Simulation summary

* Ni2YSi2 [No. 139], Al_Si, 1 in 10: PW91 (remark: doubtful: it includes the strain energy of another functional's geometry) substitution energy 0.75 eV
* ordered CdCl1.5Br0.5 [No. 156], O_Br, 1 in 4: r2SCAN+D3(BJ) (remark: doubtful: it includes the strain energy of another functional's geometry) substitution energy 1.85 eV
* cristobalite-type GeO2 [No. 92], B_Ge, 1 in 8: PET-OMat-S+D3(BJ) (machine-learned potential) substitution energy 0.46 eV
* NbSiC2 [No. 156], As_C (next to 4 Si), 1 in 16: MACE-MPA-0 (machine-learned potential) substitution energy 1.30 eV
* W3MoS2Se6 [P3m1], As substituting for S (next to 3 Mo), 1 in 6: GGA-PBE (remark: doubtful: it includes the strain energy of another functional's geometry) substitution energy 1.67 eV
* zinc-blende GaAs, Zn_Ga, 1 in 16: PET-OMAD-S (machine-learned potential) substitution energy 0.50 eV
* D019 Ir3W, Mo_W, 1 in 6: GGA-PBEsol substitution energy 0.03 eV
* Hf3WSe8 [No. 25], P_Se (site 2 of 4), 1 in 16: PBE+D3(BJ) (remark: doubtful) substitution energy 1.78 eV
* Al2Ru4NbTi [No. 166], Ta_Nb, 1 in 4: PET-OMAD-S (machine-learned potential) substitution energy -0.27 eV
* ordered Zr0.5Ti0.5N [No. 166], Mo_Ti, 1 in 7: r²SCAN substitution energy 2.96 eV
* SrCaO2 [R-3m], As substituting for O, 1 in 14: LDA substitution energy 7.71 eV
* SnMgN2 [No. 160], C_N (next to 3 Mg and 1 Sn), 1 in 14: PBE+D3 (remark: doubtful: it includes the strain energy of another functional's geometry) substitution energy 3.93 eV
* In4Li5 [No. 164], Cd_In (next to 3 In and 11 Li), 1 in 16: PET-MAD-S 1.6 (machine-learned potential) substitution energy 0.15 eV
* ordered AlP0.75As0.25 [No. 160], Se_P (site 2 of 3), 1 in 12: LDA (remark: doubtful: it includes the strain energy of another functional's geometry) substitution energy 0.42 eV
* CuAu-I ordered InGaAs2 [P-4m2], Ge substituting for As, 1 in 16: LDA (remark: doubtful) substitution energy 1.01 eV
* Mg2Li [No. 164], Ag_Mg (next to 12 Mg), 1 in 16: GGA-PBEsol (remark: doubtful) substitution energy -0.26 eV
* PbSi2C3 [Imm2], P substituting for Si, 1 in 10: GGA-PBE substitution energy 1.43 eV
* Cu3Ag2Se4 [No. 215], Li_Ag (site 1 of 2), 1 in 8: MACE-MPA-0 (machine-learned potential) substitution energy -2.40 eV
* ordered Ge0.375Si0.625 [No. 160], Sb_Si (site 2 of 5), 1 in 20: GGA-PBEsol substitution energy 0.89 eV
* In2ScYN4 [No. 166], Mg_Sc, 1 in 4: optB88-vdW (remark: doubtful: it includes the strain energy of another functional's geometry) substitution energy 3.31 eV
* In3Sc4N7 [No. 2], Se_N (next to 3 In and 3 Sc), 1 in 14: GGA-PBEsol substitution energy 2.84 eV
* TiZrPb2O6 [No. 99], Bi_Pb, 1 in 6: GGA-PBE (remark: doubtful: it includes the strain energy of another functional's geometry) substitution energy 1.76 eV
* Cu3SSe2 [No. 63], Cl_Se, 1 in 12: PET-MAD-S 1.6 (machine-learned potential) substitution energy 0.02 eV
* ordered Hf0.5Ti0.5O2 [No. 18], Nb_Ti, 1 in 4: SevenNet-0 (machine-learned potential) substitution energy 1.61 eV
* Zr4Ni2N [Fd-3m], Ti substituting for Zr (6-fold site), 1 in 16: GGA-PBEsol substitution energy -0.06 eV
* Hf4CN2 [I-4m2], Sn substituting for Hf (4-fold site), 1 in 20: r²SCAN substitution energy 3.88 eV
* RbAgO [I4/mmm], Co substituting for Ag, 1 in 12: LDA (remark: doubtful: it includes the strain energy of another functional's geometry) substitution energy -0.08 eV
* SnSe2 [I41/amd], Al substituting for Sn, 1 in 8: SCAN (remark: doubtful: it includes the strain energy of another functional's geometry) substitution energy -0.57 eV
* NbLiO2 [No. 194], N_O, 1 in 16: r2SCAN+D3(BJ)-ATM substitution energy 3.24 eV
* zeta′-SnAu5, Cd_Sn, 1 in 4: GGA-PBE (remark: doubtful: it includes the strain energy of another functional's geometry) substitution energy -0.11 eV
* ZnHgSTe [No. 160], Li_Hg, 1 in 7: GGA-PBE substitution energy -1.24 eV
* Zr5HfN6 [No. 2], Ti_Zr (site 2 of 3), 1 in 10: GGA-PBE (remark: doubtful: it includes the strain energy of another functional's geometry) substitution energy 0.40 eV